First-principles data

r²SCAN predicts that triclinic Cu$_4$Al$_4$Si$_7$Se$_{10}$S$_8$ (space group P1) has a calculated density of 3.58 g/cc, an E$_{compound}$ − E$_{competing}$ phases of 32 meV/atom and a crystal binding energy relative to isolated atoms of 4.06 eV atom⁻¹.
r²SCAN predicts that a (001)-oriented surface of tetragonal ordered Mg$_{0.75}$Zn$_{0.25}$O (space group I4/mmm) has an E$_{surf}$ of 1.02 J m⁻².
r2SCAN+rVV10 gives triclinic Li$_3$ScO$_3$ (space group P1) a magnetic moment of 0.00 Bohr magnetons per atom.
r²SCAN gives Pd3Au7 (space group Cm) a cell volume per atom of 16.7 Å^3/atom.
r²SCAN predicts that a neutral O vacancy in scheelite-type ThGeO$_4$ (O-rich growth conditions) has an energy of formation of 4.34 eV.
r2SCAN+rVV10 predicts that a (0001)-oriented surface of hexagonal Mo$_2$N$_3$ (space group P6$_3$/mmc) has an E$_{surf}$ of 1.50 J m⁻².
r²SCAN gives a (112)-oriented surface of tetragonal ordered Ru$_2$ZnSn$_{0.5}$Ge$_{0.5}$ (space group P4/mmm) (remark: on (112), next to Ru) a kinetic barrier to dissociative adsorption of H$_2$O gas with the r2SCAN meta-GGA of 0.22 eV, an energy barrier for H$_2$O dissociation from the molecularly adsorbed state (r²SCAN) of 0.68 eV and a DFT-r2SCAN transition-state energy for bond cleavage in H$_2$O of 0.22 eV.
HSE06 predicts that MoTe7S4O27F (space group P1) has a calculated E$_g$ of 2.97 eV.
r2SCAN+rVV10 gives rhombohedral Y$_4$ON$_3$ (space group R$\bar{3}$m) a magnetic moment of 0.00 Bohr magnetons per atom.
r²SCAN predicts that Na2Si5O11 (space group Cmc21) has a calculated density of 2.37 g/cc, an E$_{compound}$ − E$_{competing}$ phases of 7 meV/atom and a crystal binding energy relative to isolated atoms of 6.02 eV atom⁻¹.
HSE06 gives monoclinic Ni$_{13}$Fe$_2$O$_{16}$ (space group C2/m) a highest magnetic moment on any atom of 3.96 μ_B, a saturation magnetization of 0.00 T and an E(lowest non-FM order) − E(FM) of -95 meV per magnetic atom.
r²SCAN gives a (10$\bar{1}$0)-oriented surface of hexagonal Ta$_4$CN$_3$ (space group P6$_3$/mmc) a workfunction of 4.86 eV.
r²SCAN gives Ba2LaIn4B4N4 (space group R3m) a cell volume per atom of 21.4 Å^3/atom.
r²SCAN gives a (110)-oriented surface of orthorhombic Zr$_2$W$_3$Re (space group Pmma) a workfunction of 3.90 eV.
r²SCAN gives tetragonal SrCu$_2$Ga$_2$ (space group I4/mmm) a calculated density of 6.20 g/cc, a crystal binding energy relative to isolated atoms of 3.37 eV atom⁻¹ and a density of states at the Fermi level of 0.504 per eV per atom.
r²SCAN predicts that triclinic Sr$_2$Ru$_2$O$_9$ (space group P$\bar{1}$) has a ΔH$_f$ of -1.62 eV atom⁻¹.